crystal, system, theory, remark, Hf 4f7/2 chemical shift referenced to the substrate's own Hf 4f7/2 line [eV]
"hydroxylated monoclinic (-111) HfO2 with surface densities of 2.3 × 10¹⁴ cm⁻² terminal OH, 2.3 × 10¹⁴ cm⁻² bridging OH and 2.3 × 10¹⁴ cm⁻² H2O", "surface Hf atom (bonded to 6 O, and to N of the adsorbate; 1.9 Å below the adsorbate-free surface's top heavy atom) beside the adsorbed product of the step O-H* + SiH2(NEt2)2 → O-SiH2(NEt2)* + HNEt2, θ = 0.76 nm⁻²", HSE06 ΔSCF on r2SCAN+rVV10 geometries, "its lab check passed, but had no case like this; the product may have lower forms; less sure for a transition metal in a compound", 0.39